Simulation summary

[DFT (LDA)] Cs₂InCrI₃Cl₃ [Fmm2] (remark: doubtful: it includes the strain energy of another functional's geometry): Cs₂InCrCl₆–Cs₂InCrI₆ mixing energy (Fm-3m endmembers as reference) = 23.66 meV/atom